DFT results

Crystal; observed; Functional; Calculated smallest direct gap [eV]
rock-salt AgBr; AgBr (phase not stated): smallest direct gap = 4.44 eV (4.2 K, exciton peak plus binding energy, optical absorption); GW (G₀W₀@PBE); 3.609